{"formula": "α-Al2O3", "case": "Zr_Al–Ca_Al, charge -1, spin 1/2, about C3 symmetry, nucleus: Zr with 6 O at 2.07 to 2.14 Å, part of the defect and with the most spin", "xc": "hybrid DFT (HSE06)", "remark": "not checked against measurements", "quadrupole coupling eQVzz/h of ⁹¹Zr [MHz]": 10.5, "field-gradient asymmetry η": 0.00}
{"formula": "ZnEt2 adsorbed on fluorinated wurtzite ZnO(0001), with 5.6 bridging F per nm²", "case": "adsorbed without dissociation, 0.92/nm²", "xc": "RPBE-D3//r2SCAN+rVV10", "remark": "not checked against measurements; the slab has an unscreened polarization field; a bond of the surface opens", "adsorption energy (negative if bound) [eV]": -1.30}
{"formula": "a-InGaZnO4 with OH coverage of 6.9 nm⁻²", "case": "N atom (in C4H13HfN2O; bonded to 2 C and Hf, and to Ga of the surface) of the adsorbed product of the step O-Hf(NMe2)3* + H2O → O-Hf(NMe2)2(OH)* + HNMe2 (earlier: Hf(NMe2)4 binds at O-H and loses NMe2 as HNMe2), areal coverage of 0.86 per square nanometer", "xc": "r2SCAN ΔSCF on r2SCAN+rVV10 geometries", "remark": "its lab check passed, but had no case like this; one small patch, and a learned potential made the glass; the surface is metastable, as it has a lower form; the product may have lower forms", "core-level N 1s binding energy (from the vacuum level of the adsorbate-free surface, calibrated to one measured line) [eV]": 403.60}
{"formula": "SiC", "sg": "F-43m", "case": "S on C's site at the C core of the Lomer edge dislocation, Burgers vector 1/2⟨110⟩, line along ⟨110⟩, glide plane (001), core structure: 5/7 ring, one defect per 12.3 Å of line", "xc": "DFT (r2SCAN)", "remark": "this method missed its lab check in Si; the crystal between the cell's cores is strongly sheared", "binding energy to the dislocation (positive if they attract, Fermi level 0.34 eV above the valence band) [eV]": 1.03, "binding energy to the dislocation (positive if they attract, Fermi level 1.66 eV above the valence band) [eV]": 1.32}
{"formula": "amorphous In-Ga oxide (In:Ga = 2:1)", "case": "O atom (neighbours Ga at 1.88 Å (which has 4 O), In at 2.18 Å (5 O), In at 2.19 Å (6 O), In at 2.22 Å (5 O); 3.11 Å from the defect) at interstitial H (charge -1; as H on metal; nearest metals In at 1.9 Å, In at 2.3 Å, Ga at 3.0 Å, Ga at 3.1 Å and In at 3.2 Å)", "xc": "DFT (r2SCAN)", "remark": "not checked against measurements; a learned potential made the glass; usually not the lowest form at this charge; without the cell's charged background, about 0.2 eV higher per unit of positive charge; with the core hole its sign may differ", "initial-state O 1s binding-energy shift (relative to its element's mean in the defect-free film) [eV]": 0.47, "initial-state O 1s binding-energy shift (relative to the same atom without the defect) [eV]": -0.43}
{"formula": "Mo(110)-(2×1)-O (θ = 1/2, 3-fold hollow sites)", "case": "C atom (bonded to N and 2 C; one of 2 alike) of intact adsorbed benzotriazole, areal coverage of 0.89 per square nanometer", "xc": "RPBE ΔSCF on r2SCAN+rVV10 geometries", "remark": "not checked against measurements", "core-level C 1s binding-energy shift (relative to C bonded to N and 2 C in gaseous benzotriazole, a mean over 2 such atoms, after adding the adsorbate-free surface's work function) [eV]": -0.85}
{"formula": "NF3 adsorbed on a free monolayer of MoS2, with one top S in 16 missing", "case": "coverage 0.72 per nm², intact", "xc": "RPBE-D3//r2SCAN+rVV10", "remark": "not checked against measurements; at best metastable, as a reacted form is lower in r2SCAN+rVV10", "adsorption energy (negative if bound) [eV]": -0.14}
{"formula": "bond cleavage in adsorbed CH3CH2CHC yielding CH3CHCHC* + H* on the Mo/Si termination of tetragonal MoSi2(110)", "xc": "RPBE//rev-vdW-DF2", "activation barrier from the adsorbed reactant [eV]": 0.90}